Simulation summary

At the DFT-PBE level, CuAu-I ordered InGaAs2 shows a volume of 26.6 Å³/atom. At the PET-OMAD-S (machine-learned potential) level, Mg2Zn3O5 (C2/m) shows a volume of 9.6 Å³/atom.